DFT results

formula & space group & system & method & remark & result \\
\hline
MgBC & P-6m2 & Cl substituting for B, 12.5% Cl & RPBE & - & DOS within ~0.4 eV of EF 0.270 states/eV per atom \\
2H-MoSe2 & P63/mmc & neutral H interstitial, 24-atom cell, Se-rich & r²SCAN+rVV10 & doubtful: it includes the strain energy of another functional's geometry & energy of formation 1.23 eV \\
MgW & Cmmm & (100) surface, 10.1 Å film & DFT-LDA & doubtful: it includes the strain energy of another functional's geometry & surface energy 2.20 J m⁻² \\
InAlGaAs3 & C2221 & - & DFT (PBEsol) & - & hole eff. mass (directional harmonic avg.) 0.092 mₑ; Voigt–Reuss–Hill shear modulus 35.14 GPa; VRH-averaged elastic modulus E 89.39 GPa; highest Γ-point phonon frequency of the simulation cell 342.2 cm-1; energy of mixing ΔE_mix (reference states: InGa2As3 and InAl2As3, both in space group I-4m2) 2.166 meV per atom \\